First-principles data

r2SCAN+rVV10 with HSE06 band edges gives hexagonal InGaO3(0001) with a tetragonal SnO2(101) overlayer, lattice match 2 a hole barrier from SnO2 into InGaO3 of -0.149 eV and an electron barrier from InGaO3 into SnO2 of -0.593 eV.
r2SCAN+rVV10 with HSE06 band edges predicts that Pnma BeAl2O4(100) on P21/c La2Si2O7(001) has a hole barrier from BeAl2O4 into La2Si2O7 of 0.686 eV and an electron barrier from La2Si2O7 into BeAl2O4 of 2.14 eV.
r2SCAN+rVV10 with HSE06 band edges predicts that hexagonal InN(11-20) with a trigonal SnS2(0001) overlayer, lattice match 3 has a hole barrier from SnS2 into InN of -1.34 eV and an electron barrier from InN into SnS2 of 0.262 eV.
r2SCAN+rVV10 with HSE06 band edges gives spinel ZnAl2S4(111) with a hexagonal CdS(10-10) overlayer, lattice match 2 a hole barrier from CdS into ZnAl2S4 of 0.331 eV and an electron barrier from ZnAl2S4 into CdS of -0.890 eV.